DFT results

An In$_{Ga}$-Mn$_{Ga}$ pair in wurtzite GaN [P6$_{3}$mc, hexagonal] (charge +2, spin 1, about C1 symmetry, nucleus: Ga with 4 N at 1.92 to 2.04 Å, 3.24 Å from the atom with the most spin, mean of 2 alike) was studied in r2SCAN on HSE06 geometries (remark: the isotropic part lacks core polarization; in a test radical the isotropic part was over 25% off the all-electron value), where its isotropic hf interaction constant a of ⁶⁹Ga equals 27.0 MHz and its Ga-69 dipolar hyperfine constant A$_{dip}$ (A∥ = A$_{iso}$ + 2A_dip) equals 2.20 MHz.
An In atom (bonded to 6 O; 2.55 Å from the defect) at interstitial H (charge +1; as a hydroxyl; nearest metals Ga at 2.4 Å, Ga at 2.5 Å, In at 2.5 Å, Ga at 2.6 Å and In at 2.8 Å) in amorphous In-Ga oxide (In:Ga = 1:2) was studied in DFT-r2SCAN (remark: such values missed their lab check, which had only other elements; a learned potential made the glass), where its ¹¹⁵In NQCC (C_Q) equals -219 MHz and its quadrupolar asymmetry parameter η$_{Q}$ equals 0.63.
Within r2SCAN ΔSCF on r2SCAN+rVV10 geometries, a C atom (bonded to 3 H and Si; one of 3 alike) of intact adsorbed SiMe3(OMe) on bare monoclinic HfO2(-111) (coverage 0.76 per nm²) (remark: its lab check passed, but had no case like this) is found to have a C 1s core ionization energy (relative to the vacuum level of the surface with no adsorbate, calibrated using one experimental peak) of 290.17 eV.
(100) cleavage of Ni$_{3}$Si [Pm$\bar{3}$m, cubic] (L12, cleavage-plane spacing 1.73 Å, Ni+Si-terminated on one side and Ni-terminated on the other) was studied in RPBE on rescaled r2SCAN geometries (remark: not checked against measurements), where its work of cleavage into two relaxed (1×1) surfaces equals 4.28 J m-2, its rigid decohesion energy (sum over both surfaces, no relaxation) equals 4.49 J m-2 and its ideal cleavage strength (rigid separation, estimated at the opening where the r2SCAN stress peaks) equals 31.8 GPa.